Relaxed structures from a DFT study of an adatom of S on free-standing monolayer InSe

They can include metastable forms and reference structures, such as a clean host or a free molecule. Learned potentials proposed many of the starting structures, and made any amorphous part.

A slab (In72SSe72, charge -2), relaxed in r2SCAN+rVV10:
145
Lattice="24.0428 0 0 -12.0214 20.8217 0 0 0 21" pbc="T T F"
Se 7.984 2.314 7.037
Se 12.004 2.317 7.022
Se 16.032 2.328 7.016
Se 9.997 5.789 7.032
Se 14.014 5.794 7.016
Se 18.041 5.787 7.043
Se 12.007 9.266 7.043
Se 16.038 9.257 7.025
Se 14.031 12.731 7.042
Se -3.997 16.19 7.043
Se -10.04 19.635 7.048
Se -6.026 19.656 7.035
Se -2.023 19.664 7.028
Se 1.981 19.658 7.018
Se -0.038 2.292 7.091
Se 3.965 2.312 7.066
Se 20.059 2.284 7.113
Se -1.997 5.771 7.097
Se 1.999 5.775 7.093
Se 5.994 5.785 7.056
Se -3.991 9.254 7.058
Se 0.017 9.261 7.07
Se 4.02 9.269 7.083
Se 8.006 9.265 7.068
Se -6.002 12.724 7.057
Se -1.983 12.726 7.061
Se 2.036 12.741 7.084
Se 9.999 12.744 7.087
Se 6.048 12.768 7.12
Se -8.018 16.183 7.06
Se 0.023 16.197 7.061
Se 4.057 16.214 7.112
Se 6.023 19.669 7.106
Se 11.96 16.247 7.255
Se 8.115 16.279 7.297
Se 9.986 19.719 7.348
In 16.021 0.002 8.296
In 5.969 3.457 8.323
In 9.998 3.465 8.298
In 14.03 3.467 8.286
In 18.058 3.45 8.318
In -4.003 6.93 8.34
In 3.996 6.941 8.349
In 7.998 6.94 8.324
In 12.013 6.94 8.299
In 16.032 6.933 8.296
In -6.004 10.404 8.319
In -1.992 10.41 8.338
In 10.013 10.428 8.339
In 14.032 10.411 8.301
In -8.013 13.884 8.337
In -3.996 13.883 8.325
In 0.019 13.89 8.341
In -6.013 17.349 8.317
In -1.995 17.357 8.313
In 2.03 17.371 8.339
In -8.065 20.793 8.316
In -4.034 20.814 8.308
In -0.008 20.818 8.296
In 1.936 3.433 8.365
In 22.035 3.437 8.403
In -0.004 6.939 8.355
In 2.012 10.424 8.352
In 6.019 10.439 8.36
In 4.03 13.912 8.383
In 8.044 13.924 8.441
In 12.027 13.87 8.354
In -9.99 17.381 8.391
In 6.028 17.416 8.449
In 0.076 0.021 8.603
In 19.945 0.043 8.686
In 10.058 17.497 8.692
In 11.999 -0.001 11.079
In 16.012 0.016 11.072
In 5.959 3.447 11.106
In 9.991 3.462 11.082
In 14.018 3.47 11.069
In 18.041 3.453 11.1
In 3.988 6.932 11.132
In 7.994 6.931 11.108
In 12.01 6.929 11.081
In 16.033 6.923 11.079
In 20.031 6.937 11.124
In 0.007 6.951 11.138
In -6.001 10.401 11.103
In -1.99 10.413 11.123
In 2.016 10.429 11.136
In 6.017 10.435 11.145
In 10.012 10.411 11.124
In 14.057 10.361 11.083
In 12.09 13.75 11.118
In -8.001 13.872 11.124
In -3.989 13.884 11.109
In 0.021 13.894 11.125
In -5.996 17.35 11.103
In -1.989 17.36 11.098
In 2.032 17.379 11.129
In -8.122 20.779 11.099
In -4.051 20.812 11.09
In 1.914 3.396 11.154
In 22.025 3.482 11.203
In 4.036 13.92 11.167
In 8.058 13.943 11.224
In -9.971 17.36 11.176
In 6.054 17.452 11.237
In 11.475 20.695 11.418
In 10.198 17.359 11.531
In 8.437 20.814 11.555
Se 12.001 2.321 12.344
Se 3.981 2.282 12.382
Se 7.992 2.309 12.362
Se 15.993 2.337 12.358
Se -2.001 5.847 12.422
Se 2 5.77 12.398
Se 6.002 5.767 12.387
Se 10.008 5.774 12.363
Se 14.011 5.785 12.35
Se 18.009 5.798 12.374
Se 8.014 9.236 12.397
Se 12.031 9.234 12.362
Se 16.048 9.222 12.373
Se -4.001 9.266 12.389
Se 0.015 9.277 12.408
Se 4.014 9.257 12.405
Se 14.1 12.621 12.406
Se -5.982 12.711 12.379
Se -1.987 12.732 12.39
Se 2.017 12.74 12.413
Se 6.026 12.732 12.441
Se 10.052 12.686 12.442
Se -7.943 16.166 12.412
Se -3.98 16.197 12.377
Se 0.009 16.211 12.383
Se 4.008 16.22 12.438
Se -10.081 19.668 12.39
Se -6.042 19.663 12.362
Se -2.031 19.675 12.362
Se 1.96 19.696 12.374
Se 5.926 19.768 12.398
Se -0.047 2.331 12.514
Se 19.989 2.473 12.511
Se 12.245 15.952 12.471
Se 8.015 16.218 12.549
S 10.82 18.917 13.442
Se 8.836 19.655 13.984

A slab (In72SSe72, charge -2), relaxed in HSE06:
145
Lattice="24.2335 0 0 -12.1167 20.9868 0 0 0 21" pbc="T T F"
Se 4.002 2.323 7.149
Se 8.041 2.329 7.118
Se 12.092 2.331 7.092
Se 16.145 2.333 7.085
Se 20.204 2.342 7.093
Se -2.006 5.826 7.109
Se 6.055 5.828 7.138
Se 10.084 5.83 7.107
Se 14.121 5.833 7.088
Se 18.17 5.834 7.079
Se -4.027 9.326 7.082
Se 0.015 9.329 7.112
Se 4.056 9.338 7.122
Se 8.091 9.345 7.129
Se 12.111 9.337 7.12
Se 16.145 9.335 7.098
Se -6.05 12.828 7.097
Se -2.011 12.825 7.109
Se 2.04 12.83 7.114
Se 6.09 12.844 7.137
Se 14.119 12.842 7.142
Se -4.04 16.311 7.111
Se 0.01 16.32 7.098
Se 4.062 16.327 7.118
Se -6.071 19.794 7.103
Se -2.032 19.815 7.092
Se 2.005 19.82 7.087
Se 6.041 19.814 7.087
Se 0.026 2.293 7.202
Se 2.026 5.822 7.15
Se 10.132 12.866 7.171
Se 8.124 16.342 7.172
Se 10.111 19.826 7.191
Se -8.139 16.368 7.307
Se 12.211 16.403 7.359
Se -10.127 19.853 7.396
In 14.121 3.491 8.335
In 18.185 3.492 8.333
In -4.032 6.986 8.336
In 16.152 6.992 8.335
In -6.049 10.49 8.335
In 2.028 17.494 8.349
In -0.023 20.978 8.343
In 4.033 20.981 8.339
In 20.189 -0.001 8.357
In -1.989 3.476 8.374
In 2.02 3.475 8.447
In 5.998 3.469 8.391
In 10.059 3.484 8.353
In 0.007 6.989 8.376
In 4.037 6.997 8.384
In 8.069 6.999 8.374
In 12.103 6.994 8.354
In -2.012 10.489 8.352
In 2.031 10.495 8.368
In 6.069 10.507 8.38
In 10.105 10.52 8.388
In 14.134 10.507 8.372
In -8.07 13.977 8.388
In -4.037 13.995 8.368
In 0.011 13.995 8.357
In 4.057 14.001 8.374
In 8.1 14.021 8.417
In -6.031 17.518 8.417
In -2.022 17.488 8.35
In 6.084 17.507 8.382
In -4.085 20.96 8.355
In 12.144 14.028 8.472
In 10.11 17.547 8.498
In 4.108 0.018 8.63
In -10.056 17.622 8.728
In 24.169 0.019 8.751
In 20.183 0.006 11.148
In 14.114 3.488 11.132
In 18.174 3.494 11.13
In -4.033 6.982 11.132
In 16.149 6.982 11.132
In -6.026 10.444 11.131
In -2.011 10.489 11.15
In 2.029 17.497 11.148
In -0.042 20.977 11.14
In 4.017 20.984 11.136
In 5.987 3.449 11.194
In -2.01 3.487 11.171
In 10.052 3.475 11.151
In -0.003 7.003 11.175
In 4.048 7.015 11.182
In 8.064 6.994 11.171
In 12.1 6.984 11.152
In 2.031 10.501 11.168
In 6.07 10.513 11.178
In 10.101 10.51 11.187
In 14.134 10.487 11.171
In 16.226 13.856 11.166
In -4.025 13.985 11.169
In 0.015 13.997 11.155
In 4.055 14.005 11.172
In 8.1 14.026 11.215
In -6.013 17.503 11.214
In -2.008 17.489 11.151
In 6.079 17.513 11.186
In -4.148 20.945 11.154
In 2.016 3.532 11.259
In 12.144 14.025 11.266
In 10.126 17.587 11.298
In -8.639 20.911 11.458
In 0.443 0.023 11.649
In -9.936 17.446 11.579
Se 8.056 2.307 12.406
Se 12.098 2.328 12.389
Se 16.136 2.338 12.379
Se 20.162 2.354 12.403
Se 6.062 5.835 12.421
Se 10.09 5.815 12.407
Se 14.129 5.82 12.39
Se 18.165 5.831 12.383
Se -2.039 5.856 12.409
Se -4.018 9.301 12.4
Se 0.005 9.35 12.416
Se 8.083 9.331 12.428
Se 12.117 9.308 12.419
Se 16.168 9.305 12.39
Se 4.052 9.358 12.43
Se -5.982 12.722 12.432
Se -1.993 12.817 12.405
Se 2.031 12.836 12.416
Se 6.064 12.838 12.438
Se -3.973 16.298 12.435
Se 0.021 16.326 12.403
Se 4.039 16.336 12.414
Se -6.133 19.825 12.41
Se -2.049 19.82 12.39
Se 1.99 19.83 12.392
Se 6.007 19.846 12.414
Se 4.015 2.393 12.541
Se 2.026 5.914 12.454
Se 10.1 12.818 12.469
Se 14.169 12.782 12.464
Se -7.846 16.077 12.496
Se 8.065 16.338 12.473
Se 10.003 19.908 12.453
Se -0.033 2.523 12.561
Se 12.096 16.308 12.57
Se -9.363 19.058 13.595
S -11.361 19.846 13.921

A slab (In72SSe72, charge +1, net moment 1 μB), relaxed in HSE06:
145
Lattice="24.2335 0 0 -12.1167 20.9868 0 0 0 21" pbc="T T F"
Se 4.03 2.338 7.417
Se 8.063 2.335 7.397
Se 12.096 2.337 7.383
Se 16.13 2.347 7.376
Se 20.183 2.345 7.446
Se -2.014 5.818 7.432
Se 2.017 5.814 7.446
Se 6.047 5.834 7.417
Se 10.08 5.84 7.393
Se 14.121 5.844 7.383
Se 18.173 5.846 7.393
Se -4.025 9.318 7.413
Se 0.012 9.316 7.427
Se 4.042 9.325 7.435
Se 8.068 9.334 7.417
Se 12.107 9.339 7.396
Se 16.162 9.334 7.385
Se -6.04 12.816 7.403
Se -2.001 12.815 7.412
Se 2.035 12.821 7.427
Se 6.071 12.835 7.445
Se 10.088 12.829 7.416
Se 14.154 12.821 7.387
Se -8.058 16.311 7.405
Se -4.022 16.312 7.403
Se 0.015 16.316 7.413
Se 4.052 16.324 7.432
Se 12.134 16.318 7.445
Se -10.084 19.808 7.445
Se -6.046 19.808 7.387
Se -2.022 19.812 7.386
Se 2.004 19.815 7.394
Se 6.042 19.825 7.445
Se -0.002 2.313 7.465
Se 8.094 16.334 7.467
Se 10.098 19.82 7.466
In 8.085 0 8.643
In 12.098 0.008 8.639
In 16.107 0.03 8.64
In 20.179 0.009 8.637
In 10.082 3.508 8.644
In 14.104 3.517 8.635
In 18.125 3.526 8.641
In 12.1 7.004 8.644
In 16.139 7.008 8.639
In 14.14 10.487 8.642
In 4.083 0.006 8.651
In -2.02 3.507 8.694
In 2.031 3.493 8.705
In 6.059 3.505 8.667
In 0.004 6.995 8.691
In 4.04 6.995 8.689
In 8.07 7 8.666
In 20.192 6.995 8.67
In -6.051 10.485 8.656
In -2.009 10.488 8.673
In 2.024 10.491 8.686
In 6.059 10.493 8.688
In 10.092 10.489 8.666
In -8.059 13.974 8.656
In -4.021 13.981 8.661
In 0.01 13.985 8.673
In 4.041 13.988 8.69
In 8.088 13.983 8.704
In 12.133 13.95 8.65
In -10.055 17.464 8.679
In -6.034 17.482 8.656
In -2.008 17.488 8.656
In 2.019 17.492 8.67
In 6.051 17.485 8.694
In 10.124 17.48 8.679
In -12.096 20.969 8.676
In 4.15 0.009 11.445
In 8.101 0.003 11.443
In 12.077 0.014 11.439
In 16.016 0.058 11.437
In 19.931 0.155 11.424
In 10.076 3.512 11.444
In 14.081 3.53 11.436
In 18.055 3.591 11.438
In 12.094 7.006 11.444
In 16.124 7.023 11.439
In 14.145 10.472 11.442
In 12.165 13.89 11.444
In 2.026 3.484 11.509
In 6.061 3.507 11.468
In 22.201 3.502 11.488
In 0 6.993 11.49
In 4.038 6.992 11.489
In 8.069 7.001 11.467
In 20.188 6.994 11.471
In -6.048 10.48 11.456
In -2.008 10.487 11.473
In 2.023 10.491 11.486
In 6.061 10.495 11.489
In 10.091 10.486 11.467
In -8.044 13.959 11.457
In -4.015 13.978 11.46
In 0.011 13.985 11.473
In 4.042 13.992 11.49
In 8.094 13.992 11.508
In 10.211 17.316 11.479
In -10.009 17.437 11.473
In -6.014 17.476 11.457
In -2.003 17.487 11.456
In 2.018 17.495 11.471
In 6.049 17.497 11.487
In -11.91 20.978 11.476
Se 4.055 2.316 12.736
Se 8.076 2.328 12.708
Se 12.089 2.341 12.698
Se 16.091 2.369 12.713
Se 20.086 2.451 12.714
Se -2.027 5.821 12.74
Se 2.013 5.814 12.747
Se 6.06 5.828 12.734
Se 10.089 5.834 12.711
Se 14.114 5.849 12.698
Se 18.135 5.877 12.722
Se -4.032 9.32 12.721
Se 0.004 9.322 12.74
Se 4.042 9.326 12.742
Se 8.08 9.327 12.734
Se 12.119 9.331 12.707
Se 16.157 9.331 12.713
Se -6.031 12.806 12.715
Se -2.005 12.817 12.727
Se 2.027 12.825 12.74
Se 6.07 12.838 12.747
Se 10.119 12.819 12.735
Se 14.178 12.785 12.722
Se 12.228 16.205 12.734
Se -8.012 16.285 12.73
Se -4.009 16.309 12.715
Se 0.01 16.321 12.721
Se 4.043 16.334 12.74
Se -9.943 19.783 12.733
Se -6.003 19.804 12.723
Se -2.021 19.818 12.713
Se 1.959 19.832 12.722
Se 5.903 19.856 12.713
Se -0.029 2.279 12.754
Se 8.11 16.373 12.753
S 10.952 19.329 13.072
Se 9.145 20.355 13.624

A slab (In72SSe72, charge +1, net moment 1 μB), relaxed in HSE06:
145
Lattice="24.2335 0 0 -12.1167 20.9868 0 0 0 21" pbc="T T F"
Se 4.031 2.342 7.412
Se 8.064 2.338 7.393
Se 12.097 2.34 7.382
Se 16.129 2.35 7.376
Se 20.182 2.345 7.446
Se -2.015 5.821 7.429
Se 2.016 5.817 7.44
Se 6.048 5.838 7.412
Se 10.08 5.842 7.391
Se 14.121 5.847 7.382
Se 18.172 5.848 7.392
Se -4.026 9.32 7.41
Se 0.01 9.319 7.422
Se 4.041 9.329 7.429
Se 8.068 9.337 7.412
Se 12.107 9.341 7.393
Se 16.162 9.336 7.383
Se -6.04 12.819 7.399
Se -2.002 12.817 7.408
Se 2.034 12.824 7.422
Se 6.069 12.838 7.439
Se 10.087 12.832 7.412
Se 14.154 12.823 7.383
Se -8.058 16.314 7.401
Se -4.022 16.315 7.399
Se 0.015 16.319 7.409
Se 4.05 16.328 7.428
Se 12.135 16.321 7.437
Se -10.084 19.811 7.439
Se -6.045 19.811 7.383
Se -2.021 19.816 7.382
Se 2.004 19.819 7.391
Se 6.042 19.829 7.444
Se -0.003 2.317 7.462
Se 8.09 16.336 7.457
Se 10.095 19.825 7.464
In 4.083 0.009 8.645
In 8.086 0.004 8.639
In 12.098 0.011 8.638
In 16.106 0.032 8.64
In 20.178 0.011 8.643
In 10.082 3.511 8.642
In 14.104 3.519 8.635
In 18.125 3.528 8.639
In 12.1 7.007 8.642
In 16.139 7.011 8.638
In 14.139 10.489 8.64
In 12.133 13.954 8.645
In -2.021 3.509 8.691
In 2.032 3.497 8.699
In 6.06 3.508 8.662
In 0.003 6.998 8.686
In 4.04 6.998 8.683
In 8.07 7.003 8.662
In 20.191 6.997 8.668
In -6.052 10.487 8.653
In -2.01 10.491 8.669
In 2.023 10.494 8.681
In 6.059 10.496 8.683
In 10.091 10.492 8.662
In -8.059 13.976 8.651
In -4.022 13.984 8.657
In 0.009 13.988 8.669
In 4.04 13.991 8.685
In 8.086 13.986 8.698
In -10.055 17.468 8.674
In -6.034 17.485 8.651
In -2.009 17.491 8.652
In 2.018 17.495 8.667
In 6.049 17.489 8.69
In 10.121 17.48 8.667
In -12.096 20.971 8.67
In 4.152 0.013 11.439
In 8.102 0.006 11.439
In 12.077 0.016 11.437
In 16.016 0.059 11.437
In 19.926 0.153 11.43
In 10.077 3.516 11.442
In 14.081 3.533 11.436
In 18.054 3.593 11.436
In 12.094 7.01 11.442
In 16.124 7.026 11.438
In 14.145 10.476 11.44
In 12.163 13.896 11.439
In 2.027 3.487 11.503
In 6.062 3.511 11.463
In 22.202 3.504 11.484
In 0 6.996 11.486
In 4.038 6.996 11.484
In 8.069 7.004 11.462
In 20.188 6.997 11.469
In -6.049 10.483 11.453
In -2.009 10.49 11.469
In 2.022 10.494 11.481
In 6.06 10.499 11.483
In 10.09 10.49 11.463
In -8.045 13.962 11.452
In -4.016 13.981 11.456
In 0.01 13.988 11.469
In 4.04 13.995 11.485
In 8.092 13.996 11.502
In 10.203 17.316 11.466
In -10.01 17.443 11.469
In -6.014 17.479 11.452
In -2.003 17.49 11.452
In 2.016 17.498 11.468
In 6.047 17.501 11.484
In -11.903 20.982 11.471
Se -0.027 2.281 12.75
Se 4.056 2.32 12.73
Se 8.076 2.332 12.704
Se 12.089 2.344 12.697
Se 16.091 2.371 12.712
Se 20.087 2.455 12.714
Se -2.026 5.823 12.736
Se 2.014 5.817 12.742
Se 6.059 5.832 12.729
Se 10.089 5.838 12.708
Se 14.114 5.852 12.697
Se 18.135 5.879 12.721
Se -4.033 9.323 12.718
Se 0.004 9.324 12.736
Se 4.041 9.329 12.736
Se 8.079 9.331 12.729
Se 12.118 9.335 12.704
Se 16.156 9.335 12.711
Se -6.032 12.81 12.711
Se -2.006 12.82 12.723
Se 2.026 12.827 12.735
Se 6.069 12.841 12.741
Se 10.118 12.823 12.729
Se 14.176 12.79 12.718
Se 12.223 16.214 12.725
Se -8.013 16.289 12.724
Se -4.01 16.312 12.711
Se 0.009 16.323 12.718
Se 4.041 16.336 12.736
Se 8.108 16.376 12.749
Se -9.938 19.788 12.729
Se -6.002 19.808 12.718
Se -2.022 19.821 12.71
Se 1.958 19.834 12.721
Se 5.899 19.856 12.716
S 10.949 19.325 13.059
Se 9.179 20.406 13.624

A slab (In72SSe72), relaxed in HSE06:
145
Lattice="24.2335 0 0 -12.1167 20.9868 0 0 0 21" pbc="T T F"
Se 4.015 2.337 7.302
Se 8.056 2.334 7.262
Se 12.098 2.335 7.253
Se 16.138 2.339 7.269
Se -2.021 5.787 7.35
Se 2.008 5.804 7.338
Se 6.039 5.834 7.29
Se 10.075 5.84 7.258
Se 14.121 5.84 7.254
Se 18.18 5.828 7.278
Se -4.022 9.302 7.301
Se 0.01 9.305 7.315
Se 4.04 9.324 7.316
Se 8.062 9.337 7.29
Se 12.101 9.34 7.262
Se 16.165 9.327 7.252
Se -6.038 12.811 7.277
Se -1.996 12.809 7.292
Se 2.041 12.823 7.314
Se 6.072 12.843 7.338
Se 10.078 12.839 7.301
Se 14.154 12.819 7.253
Se -8.065 16.313 7.288
Se -4.019 16.308 7.277
Se 0.028 16.316 7.301
Se 4.073 16.34 7.35
Se 12.121 16.325 7.348
Se -10.101 19.811 7.349
Se -6.047 19.804 7.253
Se -2.017 19.808 7.252
Se 2.02 19.812 7.277
Se -0.02 2.299 7.392
Se 8.094 16.352 7.391
Se 20.184 2.269 7.478
Se 10.07 19.833 7.498
Se 6.104 19.856 7.477
In 12.107 0.003 8.508
In 6.048 3.499 8.537
In 10.079 3.504 8.507
In 14.111 3.509 8.511
In 8.064 7 8.533
In 12.099 7.003 8.507
In 16.146 6.998 8.508
In 10.088 10.497 8.537
In 14.14 10.484 8.504
In 18.182 10.477 8.529
In -8.063 13.972 8.528
In -4.02 13.977 8.534
In 12.136 13.954 8.531
In -6.037 17.48 8.528
In -2.005 17.487 8.528
In -8.039 20.984 8.531
In -4.033 20.983 8.504
In 16.105 0.034 8.567
In 2.012 3.48 8.609
In 18.118 3.519 8.567
In -0.006 6.982 8.587
In 4.031 6.99 8.568
In 20.187 6.977 8.571
In -2.01 10.481 8.556
In 2.022 10.489 8.568
In 6.057 10.498 8.568
In 0.013 13.984 8.556
In 4.045 13.998 8.586
In 8.086 14.002 8.608
In -10.065 17.467 8.581
In 2.029 17.5 8.57
In 22.213 3.486 8.659
In 6.065 17.492 8.659
In 10.125 17.465 8.66
In -12.086 20.97 8.661
In 8.089 20.977 8.835
In 8.103 0 11.302
In 12.071 0.01 11.306
In 6.05 3.502 11.336
In 10.071 3.511 11.305
In 14.082 3.526 11.311
In 8.063 7.001 11.333
In 12.089 7.007 11.305
In 16.122 7.024 11.307
In -6.05 10.476 11.328
In 10.086 10.494 11.336
In 14.147 10.467 11.302
In 12.179 13.884 11.32
In -8.044 13.953 11.328
In -4.014 13.974 11.332
In -6.011 17.474 11.329
In -2.002 17.486 11.328
In -7.957 20.981 11.321
In 16.003 0.052 11.351
In 1.997 3.462 11.412
In 18.052 3.599 11.352
In -0.008 6.986 11.385
In 4.029 6.987 11.368
In 20.179 6.987 11.373
In -2.009 10.483 11.354
In 2.021 10.49 11.367
In 6.059 10.502 11.368
In 0.011 13.983 11.354
In 4.041 13.998 11.385
In 8.095 14.024 11.412
In -10.01 17.435 11.377
In 2.018 17.502 11.372
In 22.177 3.487 11.454
In 10.218 17.339 11.455
In 6.048 17.523 11.454
In -11.931 20.954 11.456
In 20.027 0.091 11.654
Se 4.061 2.31 12.609
Se 8.073 2.327 12.567
Se 12.076 2.342 12.561
Se 16.066 2.38 12.612
Se 2.015 5.813 12.633
Se 6.06 5.826 12.603
Se 10.084 5.834 12.572
Se 14.104 5.855 12.562
Se 18.11 5.908 12.62
Se -4.036 9.328 12.602
Se 0.004 9.325 12.624
Se 4.041 9.323 12.617
Se 8.079 9.323 12.603
Se 12.116 9.33 12.567
Se 16.152 9.331 12.58
Se -6.027 12.801 12.585
Se -2.006 12.815 12.604
Se 2.021 12.818 12.624
Se 6.068 12.833 12.633
Se 10.124 12.812 12.609
Se 14.192 12.761 12.593
Se 12.265 16.152 12.627
Se -7.992 16.271 12.604
Se -4.005 16.303 12.585
Se -0.001 16.316 12.602
Se -9.88 19.774 12.628
Se -5.978 19.8 12.593
Se -2.028 19.818 12.58
Se 1.916 19.834 12.62
Se -0.023 2.285 12.698
Se 20.036 2.535 12.678
Se -2.029 5.846 12.654
Se 4.018 16.318 12.653
Se 8.105 16.363 12.699
Se 5.797 19.852 12.679
S 10.969 19.314 12.883
Se 9.225 20.317 13.748

A slab (In72SSe72), relaxed in HSE06:
145
Lattice="24.2335 0 0 -12.1167 20.9868 0 0 0 21" pbc="T T F"
Se 4.015 2.341 7.303
Se 8.056 2.337 7.265
Se 12.097 2.339 7.256
Se 16.137 2.343 7.272
Se 2.008 5.807 7.34
Se 6.039 5.837 7.292
Se 10.074 5.843 7.262
Se 14.121 5.843 7.256
Se 18.179 5.832 7.28
Se -4.022 9.306 7.304
Se 0.01 9.309 7.318
Se 4.039 9.327 7.319
Se 8.062 9.34 7.292
Se 12.101 9.343 7.264
Se 16.165 9.331 7.255
Se -6.037 12.814 7.281
Se -1.996 12.812 7.296
Se 2.04 12.826 7.317
Se 6.072 12.846 7.339
Se 10.078 12.841 7.303
Se 14.155 12.822 7.255
Se -8.064 16.315 7.29
Se -4.019 16.311 7.281
Se 0.027 16.319 7.304
Se 12.121 16.329 7.349
Se -10.1 19.814 7.349
Se -6.046 19.807 7.255
Se -2.018 19.811 7.255
Se 2.019 19.816 7.28
Se -0.02 2.302 7.393
Se -2.02 5.79 7.352
Se 4.073 16.344 7.352
Se 8.094 16.356 7.392
Se 20.183 2.275 7.475
Se 10.07 19.837 7.497
Se 6.102 19.859 7.475
In 4.078 0.001 8.532
In 8.084 -0.001 8.507
In 12.106 0.006 8.511
In 6.048 3.502 8.54
In 10.079 3.508 8.511
In 14.11 3.513 8.514
In 8.064 7.003 8.536
In 12.099 7.006 8.51
In 16.145 7.001 8.511
In -6.052 10.48 8.532
In 10.088 10.5 8.539
In 14.14 10.488 8.507
In -8.062 13.975 8.531
In -4.02 13.98 8.539
In 12.136 13.957 8.531
In -6.036 17.484 8.531
In -2.005 17.49 8.533
In 16.105 0.037 8.568
In 2.012 3.483 8.609
In 18.118 3.523 8.569
In -0.005 6.985 8.589
In 4.031 6.993 8.571
In 20.187 6.98 8.573
In -2.01 10.484 8.56
In 2.021 10.492 8.571
In 6.057 10.502 8.57
In 0.013 13.988 8.56
In 4.045 14.001 8.588
In 8.087 14.005 8.609
In -10.065 17.47 8.581
In 2.029 17.503 8.573
In 22.212 3.489 8.66
In 6.065 17.496 8.66
In 10.125 17.47 8.659
In -12.086 20.972 8.659
In 8.086 20.982 8.83
In 8.103 0.003 11.305
In 12.071 0.014 11.309
In 6.05 3.506 11.339
In 10.07 3.514 11.309
In 14.081 3.53 11.313
In 8.063 7.004 11.336
In 12.089 7.011 11.309
In 16.121 7.028 11.309
In -6.05 10.478 11.332
In 10.086 10.497 11.338
In 14.147 10.47 11.305
In 12.18 13.887 11.321
In -8.044 13.956 11.331
In -4.014 13.977 11.337
In -6.011 17.477 11.332
In -2.002 17.489 11.332
In -7.957 20.984 11.321
In 16.004 0.055 11.353
In 1.997 3.464 11.413
In 18.052 3.601 11.354
In -0.007 6.989 11.387
In 4.029 6.989 11.37
In 20.179 6.989 11.375
In -2.009 10.486 11.358
In 2.021 10.493 11.37
In 6.059 10.506 11.37
In 0.012 13.986 11.358
In 4.041 14.001 11.387
In 8.096 14.028 11.412
In -10.01 17.438 11.377
In 2.017 17.505 11.375
In 22.176 3.487 11.455
In 10.22 17.344 11.455
In 6.049 17.528 11.455
In -11.93 20.954 11.455
In 20.028 0.096 11.649
Se 4.06 2.313 12.611
Se 8.073 2.33 12.57
Se 12.076 2.346 12.565
Se 16.066 2.384 12.612
Se 2.015 5.815 12.635
Se 6.06 5.829 12.605
Se 10.084 5.837 12.575
Se 14.104 5.858 12.565
Se 18.11 5.911 12.621
Se -4.036 9.33 12.606
Se 0.004 9.327 12.627
Se 4.041 9.326 12.62
Se 8.079 9.327 12.605
Se 12.116 9.333 12.57
Se 16.151 9.334 12.584
Se -6.027 12.804 12.589
Se -2.006 12.818 12.608
Se 2.022 12.822 12.627
Se 6.069 12.837 12.635
Se 10.124 12.816 12.61
Se 14.192 12.764 12.595
Se 12.265 16.155 12.628
Se -7.993 16.274 12.606
Se -4.005 16.307 12.589
Se 0 16.319 12.605
Se -9.878 19.776 12.628
Se -5.978 19.803 12.596
Se -2.028 19.821 12.584
Se 1.916 19.837 12.621
Se -0.024 2.286 12.698
Se 20.035 2.537 12.68
Se -2.029 5.848 12.654
Se 4.019 16.322 12.654
Se 8.106 16.367 12.698
Se 5.8 19.856 12.68
S 10.97 19.317 12.885
Se 9.224 20.321 13.745
